Simulation summary

At the r2SCAN level, wurtzite Al0.67Sc0.33N with La on 16.7% of the cation sites ((0001) film at -1% biaxial strain, one quasi-random Al24Sc16La8N48 cell, lowest unconstrained path found for polarization reversal in 48 formula units) (remark: not checked against measurements) shows a switching barrier of 33.4 meV per formula unit.
At the LAK on r²SCAN geometries level, SiGe (F-43m) with C replacing 3.7% of the Ge atoms (8.7×10²⁰ cm⁻³) (ordered alloy phase, periodic dopants in the neutral charge state, undoped r2SCAN lattice vectors, spin-orbit effects omitted) (remark: the same calculation in HSE06 missed its lab check; other states lie between the host-like edges) shows a calculated change in the band gap on doping (between the host-like band edges) of -0.064 eV.
At the r2SCAN level, Fe at an interstitial site (Fe(i)) in 4H-carborundum (P6_3mc) (total magnetization (μB): 2 for q = 0, 1 for q = -1) (remark: this method missed its lab check) shows a transition level above valence band (0/-1) of 2.01 eV and a transition level below conduction band (0/-1) of 0.59 eV.
At the PBEsol level, La2InSi2 (Pbam) (r2SCAN structure, axes c < a < b) shows a product ρλ of resistivity and mean free path (constant mean free path, along a) of 63.9 ×10⁻¹⁶ Ω m², a product ρλ of resistivity and mean free path (constant mean free path, along b) of 46.2 ×10⁻¹⁶ Ω m², a product ρλ of resistivity and mean free path (constant mean free path, along c) of 18.9 ×10⁻¹⁶ Ω m² and a product ρλ of resistivity and mean free path (constant mean free path, from the conductivity's mean over directions) of 33.2 ×10⁻¹⁶ Ω m².
According to HSE06 ΔSCF on r²SCAN geometries, an O atom (of a hydroxyl; neighbours Ga at 1.89 Å (which has 4 O), Zn at 2.04 Å (5 O); H at 1.005 Å; 1.0 Å from the defect) at interstitial H (charge +1; as a hydroxyl; nearest metals Zn at 2.3 Å, Ga at 2.4 Å, Zn at 2.9 Å, Zn at 3.0 Å and In at 3.0 Å) in amorphous In-Ga-Zn-O (In:Ga:Zn = 2:1:1) (remark: a learned potential made the glass; the structure isn't a minimum in HSE06; without the cell's charged background, about 0.2 eV higher per unit of positive charge) has a core-level O 1s binding-energy shift (relative to its element's mean in the defect-free film) of 1.27 eV.
At the HSE06-D3(BJ) on r²SCAN+rVV10 geometries level, an antiparallel bilayer of GaS in AbbA AccA stacking (site letters run upward through the stack, cations lowercase and anions uppercase) (remark: not checked against measurements; sensitive to the layer spacing, which this method didn't relax) shows an energy relative to AbbA BaaB stacking of 88.84 meV per unit cell.
According to PBEsol on HSE06 geometries, N substituting for O complexed with Mg substituting for Si (N(O)–Mg(Si)) in alpha-quartz silicon dioxide (charge 0, spin 1/2, about C1 symmetry, nucleus: O with 2 Si at 1.60 to 1.62 Å, 2.76 Å from the atom with the most spin) has an isotropic ¹⁷O hyperfine coupling a of -9.97 MHz, an axial ¹⁷O hyperfine coupling b (A∥ = a + 2b) of -2.86 MHz, a quadrupole coupling eQVzz/h of ¹⁷O of -5.32 MHz and a net spin on the atom (in its Voronoi cell) of 0.018 electrons.
According to scalar-relativistic PBE0, an isolated system of one neutral aluminum atom and one neutral cadmium atom (most stable electronic state found, E = 0 for the dissociated atoms) (remark: not checked against measurements) has an interaction energy (1.1 Å apart) of 67.02 eV, an interaction energy (1.2 Å apart) of 43.78 eV, an interaction energy (1.3 Å apart) of 29.33 eV, an interaction energy (1.4 Å apart) of 20.08 eV, an interaction energy (1.5 Å apart) of 13.97 eV and an interaction energy (1.6 Å apart) of 9.673 eV.
At the B3LYP-D4/C-PCM level, the first intermediate in the aqueous cleavage of the Al-O bond of Al(OH)2(H2O)-OAl(OH)2(H2O) (a cluster model of Al2O3) by HO2⁻ (keeping its O-O bond) (3 further explicit waters, etchant at 1 mol/L, a path on which the metal first binds the new group; at this point: with the bond whole and a new group other than water on the metal) shows a Al-O distance (bond to the leaving group) of 1.721 Å.
According to LAK on r²SCAN geometries, an O atom (bonded to 3 In; 3.94 Å from the defect) at interstitial H (charge +1; as a hydroxyl; nearest metals Zn at 2.3 Å, In at 2.6 Å, In at 2.6 Å, Zn at 2.6 Å and In at 3.0 Å) in amorphous In-Ga-Zn-O (In:Ga:Zn = 4:2:3) (remark: such values missed their lab check; a learned potential made the glass; the structure isn't a minimum in HSE06; includes a lasting rearrangement of the glass) has a quadrupole coupling C_Q of ¹⁷O of 3.43 MHz.
At the B3LYP-D4/C-PCM level, the first transition state in the aqueous cleavage of the B-F bond of [B(OH)F2-F]⁻ by OH⁻ (3 further explicit waters, etchant at 1 mol/L, dissociative path; at this point: B-F breaks) (remark: continuum solvation is poor at so high a charge) shows a B-F distance (bond to the leaving group) of 2.207 Å and a magnitude of the imaginary frequency of 116 cm-1.
At the r²SCAN+rVV10 level, the etch step NF3(g) → F (on 1 W) + NF2 (on 1 W) (NF3 breaking its N-F bond) on bare W(110) surface (lateral cell area of 1.13 nm²) shows a zero-point correction to the activation barrier (from the adsorbed state) of -0.04 eV, a zero-point correction to the transition-state energy (relative to the separated reactants) of -0.04 eV, a zero-point correction to the adsorption energy before reaction of 0 eV and a zero-point correction to the reaction energy (from the separated reactants to the product) of -0.01 eV.
At the ωB97X-D3(BJ) level, gaseous SnClBr2 (name: dibromochlorotin) shows a Hirshfeld charge on the Sn atom of 0.44 e, a Hirshfeld charge on the Cl atom of -0.18 e, a Hirshfeld charge on each Br atom of -0.13 e, a Hirshfeld spin population on the Sn atom of 0.54, a Hirshfeld spin population on the Cl atom of 0.13 and a Hirshfeld spin population on each Br atom of 0.17.
According to HSE06 on r²SCAN+rVV10 geometries, Pca2₁ Hf0.5Zr0.5O2 with 12.5% Te on the cation sites (fully relaxed at zero stress, one Hf14Zr14Te4O64 special quasirandom structure, uniform switching path that exchanges the polar and spacer layers) (remark: not checked against measurements; may be too low, as this method's own top may lie elsewhere; another path to the same state is lower) has a switching barrier of 55.6 meV per formula unit.
At the PBE0-D3(BJ)/SMD//B3LYP-D4 level, the HF-assisted hydrolysis of the B–F bond of [B(OH)3-F]⁻ in aqueous solution (microsolvated by 3 additional H2O, c(etchant) = 1 mol/L, dissociative path) (remark: this method missed its lab check) shows a Gibbs energy barrier at 25 °C (largest rise from the reactants or any minimum reached first) of 37.5 kJ/mol and a log10 of the Eyring rate per bond in s⁻¹ (25 °C, 1 mol/L of etchant) of 6.2.
At the ωB97M-V//r²SCAN+rVV10 level, OH adsorbed on fluorinated monoclinic HfO2(-111), with 18.3 F per nm² (coverage 0.76 per nm², intact) (remark: not checked against measurements; the surface is metastable, as it has a lower form; a bond of the surface opens) shows an adsorption energy (negative if bound) of -0.61 eV.
According to r²SCAN+rVV10 with HSE06 band edges, Na substituting for Sb (Na(Sb)) in tellurantimony (antimony tritelluride) (remark: a further charge may be stable; this method missed its lab check) has a highest stable charge of 0.00 e and a lowest stable charge of -2 e.
At the collision-limit rate theory on r²SCAN-D4//ωB97X-D3(BJ) level, the gas-phase ligand-exchange reaction Hf(CH3O)4 + Al(CH3)3 → Hf(CH3O)3(CH3) + Al(CH3O)(CH3)2 (remark: not checked against measurements; no saddle was found, and the real rate may be far lower; one step's saddle wasn't found in DFT; the pair may be trapped as a complex) shows a log10 of an upper bound on the rate constant in cm³ molecule⁻¹ s⁻¹ (100 °C, high-pressure limit) of -12.0, a log10 of an upper bound on the rate constant in cm³ molecule⁻¹ s⁻¹ (200 °C, high-pressure limit) of -11.1, a log10 of an upper bound on the rate constant in cm³ molecule⁻¹ s⁻¹ (300 °C, high-pressure limit) of -10.5 and a log10 of an upper bound on the rate constant in cm³ molecule⁻¹ s⁻¹ (400 °C, high-pressure limit) of -10.1.
At the ωB97M-V//PBE0-D3(BJ) level, gaseous Ga(iPrCp) shows a ground-state spin multiplicity of 1.
According to r2SCAN, an O atom (bonded to 2 In and 1 Zn; 3.91 Å from the defect) at interstitial H (charge -1; as a hydroxyl; nearest metals Zn at 2.4 Å, Zn at 2.5 Å, In at 2.7 Å, In at 2.8 Å and Ga at 3.2 Å) in melt-quenched amorphous InGaZnO4 (quench rate 270 K/ps) (remark: such values missed their lab check; a learned potential made the glass; metals trap two of the electrons, and in HSE06 such forms are almost never as stable as charge +1) has a quadrupole coupling C_Q of ¹⁷O of 3.86 MHz and a field-gradient asymmetry η of 0.81.
According to transition-state theory on r²SCAN+rVV10, the reaction N-H* + HBpin → N-B(pin)* + H2 (HBpin = pinacolborane) on amorphous Si3N4 with 4.3 NH2 and 4.3 NH per 100 Å² of surface (1.16 nm² surface unit cell, gas-phase pressure of 10 Pa) (remark: this method missed its lab check on sticking probabilities; its edge-sharing tetrahedra may be unusually reactive; one patch of a glass that a learned potential made; the slab has a lower form) has a Arrhenius activation energy of the reaction from the adsorbed state (250 °C) of 0.86 eV, a log10 of the prefactor of the reaction from the adsorbed state in s⁻¹ (250 °C) of 12.4, a log10 of the rate constant of the reaction from the adsorbed state in s⁻¹ (250 °C) of 4.1, a log10 of the reverse rate constant in s⁻¹ (250 °C) of -3.0 and a log10 of the reaction probability per collision (250 °C) of -6.2.
At the optB88-vdW//rev-vdW-DF2 level, cyclo[CH2CH2CHCHCH]* on Cu(111) (remark: the same calculation in rev-vdW-DF2 missed its lab check) shows a formation energy (against CH4(g) and H2(g)) of 5.06 eV.
According to ωB97M-V//ωB97X-D3(BJ), the gas-phase dissociation SnMe3(CH2SiMe3)⁺ → SnMe3⁺ + CH2SiMe3 (remark: not checked against measurements) has a dissociation energy at 0 K of 1.07 eV.
At the non-spin-polarized r²SCAN+rVV10//rev-vdW-DF2 level, the SiFI3* → SiFI2* + I* reaction on NiSi2(111) (remark: the same calculation in rev-vdW-DF2 missed its lab check; these minima needn't be the lowest) shows a forward barrier from the local minimum just before the transition state of 0.300 eV and a reverse barrier from the local minimum just after the transition state of 1.549 eV.
According to r²SCAN ΔSCF on r²SCAN+rVV10 geometries, a Cl atom (bonded to Si of the surface) of reacted SiHCl3 (split into Cl2HSi (on Ge) and Cl (on Si)) on (100)-oriented Si0.5Ge0.5 with a bare surface (tilted dimers, p(2×2) superstructure) (θ = 0.82 nm⁻²) (remark: not checked against measurements; one random arrangement of the alloy; other products may be lower) has a core-level Cl 2p3/2 binding-energy shift (relative to Cl bonded to Si in gaseous SiHCl3) of -2.68 eV, an initial-state part of the Cl 2p3/2 shift (relative to Cl bonded to Si in gaseous SiHCl3) of -0.40 eV and a final-state (screening) part of the Cl 2p3/2 shift (relative to Cl bonded to Si in gaseous SiHCl3) of -2.28 eV.
According to HSE06 on r²SCAN geometries, a Ga atom (neighbours O at 1.82, 1.82 and 1.97 Å; H at 1.54 Å; nearest metal Ga at 2.91 Å; 1.54 Å from the defect) at an O vacancy holding two H (charge 0; as two H on metals; the missing O was bonded to 1 In and 2 Ga; nearest metals Ga at 1.9 Å, Ga at 2.0 Å, In at 2.2 Å, In at 3.5 Å and Ga at 3.7 Å) in amorphous In-Ga-O with In:Ga = 1:1 (remark: such values missed their lab check; a learned potential made the glass) has a quadrupole coupling C_Q of ⁷¹Ga of 31.9 MHz and a field-gradient asymmetry η of 0.19.
According to r²SCAN-D4//PBE0-D3(BJ), the gas-phase reaction SiH3(NHtBu) → SiH3(NH2) + Me2C=CH2 (remark: not checked against measurements) has an activation enthalpy at 298 K (one step) of 263.9 kJ/mol.
According to rev-vdW-DF2, the reaction WOF3* → WF3* + O* on Si-terminated tetragonal WSi2(112) (remark: a much lower path may exist) has a W-O distance in the transition state (breaking bond) of 2.78 Å, a magnitude of the transition state's imaginary frequency (rigid slab) of 44 cm-1, a net Bader charge on the adsorbate in the transition state of -1.61 e and a zero-point correction to the forward barrier of -0.02 eV.
At the r²SCAN-D4//ωB97X-D3(BJ) level, the gas-phase dissociation AlMe2(dmae) → AlMe(dmae) + CH3 (dmae: 2-dimethylaminoethoxo) (remark: not checked against measurements) shows a bond dissociation energy at 0 K of 3.41 eV.
According to harmonic transition-state theory on r²SCAN+rVV10//rev-vdW-DF2, the loss of one O atom from adsorbed CF2O to the Mo(110) surface, leaving CF2* and O* (remark: the same calculation in rev-vdW-DF2 missed its lab check on barriers) has a log10 of the forward rate constant in s⁻¹ (200 °C) of 11.4, a log10 of the forward rate constant in s⁻¹ (300 °C) of 11.7, a log10 of the forward rate constant in s⁻¹ (400 °C) of 11.9, a log10 of the backward rate constant in s⁻¹ (300 °C, per site at unit coverages) of 1.9 and a log10 of the reaction probability per collision from the gas (300 °C) of 0.0.
According to r²SCAN+rVV10 on rescaled rev-vdW-DF2 geometries, Ge in place of one Si atom in the top plane of the Si-terminated MnP-type RhSi(011) surface (unit cell with b < a < c) (remark: the same calculation in rev-vdW-DF2 missed its lab check on pure metals) has a substitution energy (Ge taken from solid Ge, Si returned to solid Si) of 0.21 eV and a segregation energy (from the like site 4.2 Å deep, negative if this site is favored) of -0.43 eV.
At the ωB97M-V/SMD//B3LYP-D4 level, the aqueous cleavage of the Si-C bond of Si(OSiH3)(OH)2-CH3 (a cluster model of a low-k organosilicate) by water (3 further explicit waters, in pure water, associative path) (remark: this method missed its lab check) shows an electronic energy of the product complex relative to the separated reactants of -117.7 kJ/mol.